{"compound": "CaBiSe2Br", "space_group": "C2/m", "method": "DFT (PBEsol)", "hole effective mass (harmonic mean over directions) [m_0]": 1.679}
{"compound": "beta1-K2UF6", "method": "DFT (r2SCAN)", "remark": "doubtful", "wavenumber of the lowest-lying optical phonon at the Brillouin zone centre (negative if imaginary) [cm^-1]": 75.27}
{"compound": "MgGa2Te4", "space_group": "C2", "method": "BLYP+D3(BJ)", "theoretical band gap Eg [eV]": 1.55}
{"compound": "Rh2NiAl4", "space_group": "R-3m", "system": "ε_biax = -4.5% in the (0001) plane, all other strains zero", "method": "hybrid DFT (HSE06)", "near-Fermi-level density of states (DOS, window half-width ≈ 0.2 eV) [states/eV per atom]": 0.182, "energy difference ΔE with respect to the unstrained lattice [meV/atom]": 82.49, "average in-plane normal stress (+ tensile, − compressive) [GPa]": -23.09}
{"compound": "Mo8Pd", "space_group": "I4/mmm", "method": "EAM (force field)", "elastic stiffness coefficient c44 [GPa]": 108.5, "Poisson's ratio (Hill)": 0.297, "longitudinal sound speed in the polycrystalline material [km/s]": 6.161, "polycrystalline shear wave velocity [km/s]": 3.310, "ΘD (elastic) [K]": 439.2}
{"compound": "MoMnAs", "space_group": "P-43m", "system": "uniaxial ε_[110] = +1.5%, ε⊥ = 0", "method": "hybrid DFT (HSE06)", "near-Fermi-level density of states (DOS, window half-width ≈ 0.4 eV) [states/eV per atom]": 0.198, "energy difference ΔE with respect to the unstrained lattice [meV/atom]": 3.212, "uniaxial stress σ (positive in tension) [GPa]": 4.494}
{"compound": "2H-WS2", "space_group": "P63/mmc", "system": "+2.4% shear deformation between [1-100] and [0001]", "method": "GFN1-xTB (tight binding)", "remark": "doubtful: it relaxed to a cell whose proportions differ from the given one's by over 8%", "energy difference ΔE with respect to the unstrained lattice [meV/atom]": 0.372, "tangential stress [GPa]": 0.282}
{"compound": "CuPt2AgAl4", "space_group": "Cmmm", "method": "DFT (PBEsol)", "enthalpy of formation [eV per atom]": -0.55}